With rev-vdW-DF2//r2SCAN+rVV10, we obtain for the reaction C2H5* → H* + C2H4(g) (β-hydride elimination; the group's β H atom goes to the C atom that bore the alkyl) at two neighbouring top atoms (C-C2H5 and C-H) on otherwise H-covered 4H-SiC(000-1) (0.98 nm² cell) (remark: not checked against measurements; a lower path may exist) an activation barrier of 3.87 eV and a reverse barrier (from the adsorbed products) of 3.17 eV.